Compound  System  Theory  Remark  Result
AlAs(110) (F4̄3m) grown on BN(110) (F4̄3m)  -  r2SCAN+rVV10  -  work of separation 0.33 J/m²; minimum interfacial distance 1.96 Å; interfacial dipole shift -0.17 eV
interfacial W_Ti in the C49-TiSi₂(010)/Si(001) contact  1.69×10¹⁴ atoms/cm²  HSE06  an idealized interface; the same calculation in r2SCAN failed its lab check  electron barrier height 0.49 eV; valence-band Schottky barrier 0.66 eV
CuGaTe₂(110) (I4̄2d) deposited on CdSe(110) (F4̄3m)  -  r2SCAN+rVV10  -  VBO (CuGaTe₂ relative to CdSe) 1.26 eV
Pnma IrGe(001) on Pca21 HfO2(100)  -  r2SCAN+rVV10  this method failed a lab check: work of separation  work of separation 1.05 J/m²
ZrIr₃(100) (Pm3̄m) grown on Ca₄P₂O(001) (I4/mmm)  -  r2SCAN+rVV10  this method failed a lab check: work of separation  work of separation 2.27 J/m²
InGaZnO₄(112̄0) (R3m) grown on Al₂O₃(011̄2) (R3̄c)  -  r2SCAN+rVV10  -  work of separation 1.52 J/m²; minimum interfacial distance 1.79 Å; interfacial dipole shift -0.30 eV
crystalline TiWN₂/ZrO₂  -  r2SCAN with HSE06 band edges  a learned potential made the glass; doubtful  barrier height Φ_Bp 4.216 eV
R-3c Al2O3(01-12) on Fm-3m NbN(100)  -  r2SCAN+rVV10  this method missed its lab check  total (electronic + ionic) dielectric constant of the film's bulk phase along the interface normal 9.78; bulk high-frequency dielectric constant of the film material along the film normal 3.11
Sn in place of Ga at the interface of Al(001) on GaAs(001), ending in As  1.56×10¹⁴ per cm²  HSE06  the reference site may not be converged; an idealized interface; the same calculation in r2SCAN failed its lab check on Si and Ge  interfacial segregation energy relative to bulk GaAs -0.84 eV
BaSe₃(001) (P4̄2₁m) grown on In₂S₃(001) (I4₁/amd)  -  r2SCAN+rVV10  -  work of separation 0.33 J/m²; minimum interfacial distance 2.79 Å; interfacial dipole shift -0.44 eV
HfSiO₄(100) (I4₁/amd) deposited on Ho₂O₂Se(0001) (P3̄m1)  -  r2SCAN+rVV10 with HSE06 band edges  4f levels left out  VBO (HfSiO₄ relative to Ho₂O₂Se) -4.66 eV; CBO (HfSiO₄ relative to Ho₂O₂Se) -0.33 eV
film of Ru₂Si on Si(100), with Pt segregation  -  r2SCAN with HSE06 band edges  this method failed its lab check  barrier height Φ_Bn 0.78 eV; barrier height Φ_Bp 0.34 eV
largely disordered AlMg/HfO₂, with 4.5 O/nm² at the interface  -  r2SCAN  a learned potential made the glass; this method failed its lab check  effective work function 3.331 eV
Sc₃W/SiO₂  -  r2SCAN with HSE06 band edges  a learned potential made the glass; doubtful  barrier height Φ_Bp 5.968 eV
C2/m Ga2O3(100) on Pm-3m BaZrO3(100)  -  r2SCAN+rVV10 with HSE06 band edges  -  VBO (Ga₂O₃ relative to BaZrO₃) -0.27 eV; CBO (Ga₂O₃ relative to BaZrO₃) -0.79 eV
Ti(0001) bonded to ZrSiO₄(101) (zircon structure)  -  r2SCAN+rVV10 with HSE06 band edges  -  barrier height Φ_Bn 1.74 eV